First-principles data

compound & space group & theory & volume [Å3/atom] \\
\hline
GaAlSb$_2$ & P3m1 & PET-MAD-S 1.6 (machine-learned potential) & 29.2 \\
Ge8SSe3Te4 & Pm & rev-vdW-DF2 & 25.8 \\